Calculated properties

Q: What does PET-OMAD-S (machine-learned potential) give for ordered In<sub>0.25</sub>Ga<sub>0.75</sub>P<sub>0.25</sub>Sb<sub>0.75</sub> (P3m1) (-1% [1-100] uniaxial strain)?
A: The E<sub>strained</sub> − E<sub>unstrained</sub> is 0.517 meV/atom and the axial stress under uniaxial loading (tensile positive) is -0.592 GPa.

Task: estimate the r2SCAN+rVV10+SOC result for Tl<sub>2</sub>Pb<sub>2</sub>S<sub>3</sub> (C2/m) (ε<sub>biax</sub> = +2% in the (001) plane, all other strains zero).
Answer: E<sub>strained</sub> − E<sub>unstrained</sub> 6.110 meV/atom and average in-plane normal stress (+ tensile, − compressive) 1.692 GPa

Task: estimate the LDA result for Ga<sub>5</sub>AlP<sub>4</sub>As<sub>2</sub> (P3m1) (uniaxial [11-20] strain of +2%, laterally clamped).
Answer: E<sub>strained</sub> − E<sub>unstrained</sub> 3.738 meV/atom and axial stress under uniaxial loading (tensile positive) 2.816 GPa

Q: What does LDA give for GaAl<sub>2</sub>As<sub>3</sub> (P3m1) (+0.8% biaxial strain parallel to (11-20))?
A: The E<sub>strained</sub> − E<sub>unstrained</sub> is 1.327 meV/atom and the average in-plane normal stress (+ tensile, − compressive) is 1.234 GPa.

Q: What does optB88-vdW give for 2H-silicon carbide (strained +1.2% in shear between [11-20] and [1-100])?
A: The E<sub>strained</sub> − E<sub>unstrained</sub> is 0.956 meV/atom and the shear stress is 2.379 GPa.

Task: estimate the rev-vdW-DF2 result for wurtzite indium(III) antimonide (strained +1.8% in shear between [1-100] and [0001]).
Answer: E<sub>strained</sub> − E<sub>unstrained</sub> 0.534 meV/atom and shear stress 0.260 GPa

Q: What does SevenNet-0 (machine-learned potential) give for ordered Mg<sub>0.5</sub>Zn<sub>0.5</sub>BeS<sub>2</sub> (P-42m) (-1% biaxial strain parallel to (001))?
A: The E<sub>strained</sub> − E<sub>unstrained</sub> is 1.173 meV/atom and the average in-plane normal stress (+ tensile, − compressive) is -1.054 GPa.

Task: estimate the r2SCAN+D3(BJ)-ATM result for CaO (quicklime) (+1.6% biaxial strain parallel to (111)).
Answer: E<sub>strained</sub> − E<sub>unstrained</sub> 5.349 meV/atom and average in-plane normal stress (+ tensile, − compressive) 3.842 GPa

Task: estimate the GFN1-xTB (tight binding) result for PbTe2 (I4/mcm) (+4.5% shear strain between [110] and [001]).
Answer: E<sub>strained</sub> − E<sub>unstrained</sub> 10.08 meV/atom and shear stress 2.589 GPa

Task: estimate the SevenNet-0 (machine-learned potential) result for CsCl-type H<sub>4</sub>NF (strained +4.5% in shear between [110] and [001]).
Answer: E<sub>strained</sub> − E<sub>unstrained</sub> 0.007 meV/atom and shear stress 0.044 GPa

Task: estimate the PET-OMat-S+D3(BJ) (machine-learned potential) result for wurtzite MgSe (P63mc) (+1.5% uniaxial strain along [1-100]).
Answer: E<sub>strained</sub> − E<sub>unstrained</sub> 0.704 meV/atom and axial stress under uniaxial loading (tensile positive) 0.606 GPa

Task: estimate the PET-OMat-S+D3(BJ) (machine-learned potential) result for orthorhombic silicon disulfide (Ibam) (uniaxial [100] strain of -1.5%, laterally clamped).
Answer: E<sub>strained</sub> − E<sub>unstrained</sub> 0.506 meV/atom and axial stress under uniaxial loading (tensile positive) -0.397 GPa

Q: What does SCAN+rVV10 give for alpha-arsenic tritelluride (C2/m) (-1.5% [001] uniaxial strain)?
A: The E<sub>strained</sub> − E<sub>unstrained</sub> is 0.837 meV/atom and the axial stress under uniaxial loading (tensile positive) is -0.562 GPa.

Q: What does PET-OMat-S (machine-learned potential) give for AuCu<sub>3</sub>Zn<sub>4</sub> (P4/mmm) (strained +3% in shear between [100] and [001])?
A: The E<sub>strained</sub> − E<sub>unstrained</sub> is 2.436 meV/atom and the shear stress is 1.893 GPa.

Task: estimate the LDA result for ZrCoAs (F-43m) (+1.2% biaxial strain in the (001) plane).
Answer: E<sub>strained</sub> − E<sub>unstrained</sub> 4.687 meV/atom and average in-plane normal stress (+ tensile, − compressive) 4.032 GPa

Task: estimate the MACE-MPA-0 (machine-learned potential) result for Sr<sub>6</sub>S<sub>5</sub>Se (C2/m) (+1.5% biaxial strain parallel to (001)).
Answer: E<sub>strained</sub> − E<sub>unstrained</sub> 3.452 meV/atom and average in-plane normal stress (+ tensile, − compressive) 1.275 GPa

Q: What does r²SCAN give for HZnOF (Pnma) (strained +4.5% in shear between [100] and [010])?
A: The E<sub>strained</sub> − E<sub>unstrained</sub> is 2.107 meV/atom and the shear stress is 1.601 GPa.

Q: What does LAK give for ordered MgS<sub>0.5</sub>Te<sub>0.5</sub> (R3m) (+3% biaxial strain parallel to (0001))?
A: The E<sub>strained</sub> − E<sub>unstrained</sub> is 13.47 meV/atom and the average in-plane normal stress (+ tensile, − compressive) is 2.436 GPa.

Q: What does r²SCAN give for LiAlI<sub>4</sub> (lithium tetraiodoaluminate) (I-4) (-1.5% biaxial strain parallel to (100))?
A: The E<sub>strained</sub> − E<sub>unstrained</sub> is 0.841 meV/atom and the average in-plane normal stress (+ tensile, − compressive) is -0.224 GPa.

Q: What does PET-OMat-S (machine-learned potential) give for K<sub>2</sub>Na<sub>2</sub>OSe (P4mm) (ε<sub>biax</sub> = +1.6% in the (100) plane, all other strains zero)?
A: The E<sub>strained</sub> − E<sub>unstrained</sub> is 2.148 meV/atom and the average in-plane normal stress (+ tensile, − compressive) is 0.854 GPa.

Q: What does MACE-MPA-0 (machine-learned potential) give for tetragonal PbTiO3 (P4mm) (+1.5% biaxial strain in the (110) plane) (remark: doubtful: it relaxed to a cell whose proportions differ from the given one's by over 8%)?
A: The E<sub>strained</sub> − E<sub>unstrained</sub> is 3.311 meV/atom and the average in-plane normal stress (+ tensile, − compressive) is 2.414 GPa.

Task: estimate the MACE-MPA-0 (machine-learned potential) result for Hf<sub>2</sub>TiMnAl<sub>3</sub> (P6mm) (uniaxial [11-20] strain of +2%, laterally clamped).
Answer: E<sub>strained</sub> − E<sub>unstrained</sub> 3.751 meV/atom and axial stress under uniaxial loading (tensile positive) 3.428 GPa

Q: What does MACE-MPA-0 (machine-learned potential) give for ordered YSc<sub>0.5</sub>In<sub>0.5</sub>N<sub>2</sub> (P4/mmm) (+3% biaxial strain parallel to (001))?
A: The E<sub>strained</sub> − E<sub>unstrained</sub> is 22.61 meV/atom and the average in-plane normal stress (+ tensile, − compressive) is 8.176 GPa.

Q: What does PBEsol give for TaIrSi (F-43m) (-1.5% [111] uniaxial strain)?
A: The E<sub>strained</sub> − E<sub>unstrained</sub> is 3.651 meV/atom and the axial stress under uniaxial loading (tensile positive) is -4.386 GPa.

Q: What does PBEsol give for Ga2InAsSb2 (Imm2) (+4.5% uniaxial strain along [001], other dimensions held)?
A: The E<sub>strained</sub> − E<sub>unstrained</sub> is 13.87 meV/atom and the axial stress under uniaxial loading (tensile positive) is 3.392 GPa.

Q: What does vdW-DF3-opt2 give for CuGaSeTe (I2<sub>1</sub>2<sub>1</sub>2<sub>1</sub>) (+0.8% biaxial strain parallel to (100))?
A: The E<sub>strained</sub> − E<sub>unstrained</sub> is 0.399 meV/atom and the average in-plane normal stress (+ tensile, − compressive) is 0.540 GPa.

Q: What does PBEsol give for ordered Cd<sub>0.6</sub>Hg<sub>0.4</sub>Se (I-4m2) (+2% [100] uniaxial strain)?
A: The E<sub>strained</sub> − E<sub>unstrained</sub> is 1.458 meV/atom and the axial stress under uniaxial loading (tensile positive) is 0.834 GPa.

Q: What does vdW-DF3-opt1 give for Li<sub>2</sub>O (lithia) (Pnma) (ε<sub>biax</sub> = +2.4% in the (001) plane, all other strains zero)?
A: The E<sub>strained</sub> − E<sub>unstrained</sub> is 5.197 meV/atom and the average in-plane normal stress (+ tensile, − compressive) is 4.415 GPa.

Q: What does Stillinger-Weber (force field) give for Cd4SSe3 (R3m) (+2% biaxial strain in the (0001) plane, other dimensions held)?
A: The E<sub>strained</sub> − E<sub>unstrained</sub> is 8.868 meV/atom and the average in-plane normal stress (+ tensile, − compressive) is 2.543 GPa.

Q: What does PET-OMat-S (machine-learned potential) give for ordered AlSb<sub>0.5</sub>As<sub>0.5</sub> (P4/mmm) (uniaxial [110] strain of +2.4%, laterally clamped)?
A: The E<sub>strained</sub> − E<sub>unstrained</sub> is 4.249 meV/atom and the axial stress under uniaxial loading (tensile positive) is 2.506 GPa.

Task: estimate the PBEsol result for ZrSi<sub>2</sub>CGe<sub>2</sub> (Imm2) (-1.5% biaxial strain parallel to (100)) (remark: doubtful).
Answer: E<sub>strained</sub> − E<sub>unstrained</sub> 6.465 meV/atom

Q: What does PET-MAD-S 1.6 (machine-learned potential) give for zinc-blende SiGe (F-43m) (+1.2% biaxial strain in the (110) plane)?
A: The E<sub>strained</sub> − E<sub>unstrained</sub> is 3.043 meV/atom and the average in-plane normal stress (+ tensile, − compressive) is 1.917 GPa.